PBEsol predicts that the (11-20) surface plane of Si2CGe (space group P3m1) (6.8 Å film) has an ionization potential (IP) of 4.49 eV.
PBE0@PBE predicts that the (100) surface plane of ordered Mg0.5Zn0.5F2 (space group Cmmm) (10.1 Å film) has an ionization potential (IP) of 11.08 eV.
HSE06@PBE gives a sheet of AsSbSeTe2 (space group R3m) (2 layers) (remark: doubtful) an ionization potential (IP) of 4.82 eV.
PBEsol predicts that a nanosheet of Sn3TeSSe4 (remark: doubtful) has an ionization potential (IP) of 5.33 eV.